Simulation summary

## a free-standing (100) film of 6 cation layers cut from polar orthorhombic (Pca21) Hf0.5Zr0.5O2, polar axis c, Hf and Zr in alternate planes, 1×2 cell, bare, doped with 2 La for Hf and 1 O vacancy per 51 Å² cell, dopants in the middle layers
r²SCAN+rVV10 results
remark: not checked against measurements; the doped film is only metastable
average ECN of La: 6.0
average length of the bonds formed by lanthanum: 2.382 Å
average q_Bader(La): 2.11 e
nearest-neighbor La–La distance: 3.49 Å
minimum distance r_min from La to the O vacancy site: 2.03 Å
mean Δ(bond vector) far from dopants: 0.13 Å

## freestanding (-111)-oriented monoclinic HfO2 (P21/c) thin film with a thickness of 6 cation layers, bare, doped with 1 La for Hf and 1 F for O per 44 Å² cell, dopants in the outermost cation layer
r²SCAN+rVV10 results
remark: not checked against measurements
average ECN of La: 5.9
average length of the bonds formed by lanthanum: 2.390 Å
average q_Bader(La): 2.18 e
mean number of cations bound to F: 2
average length of the bonds formed by fluorine: 2.170 Å
average q_Bader(F): -0.78 e